{"compound": "gaseous LaCp", "system": "name: (cyclopentadienyl)lanthanum", "method": "ωB97M-V//ωB97X-D3(BJ)", "remark": "a ground state's spin is unsure; spin-contaminated; not a one-electron transition, so may not be a spectrum's first strong band", "change in the cation's energy on relaxing from the neutral's geometry [eV]": -0.05}
{"compound": "gas-phase reaction HfI4 + Si(NH2)3 → HfI3 + SiI(NH2)3", "system": "second reactant: a molecular model of a K centre, which is a threefold Si with an unpaired electron; surface modeled: silicon nitride", "method": "ωB97X-D3(BJ)", "Hirshfeld charge on the Hf in the first product [e]": 0.37}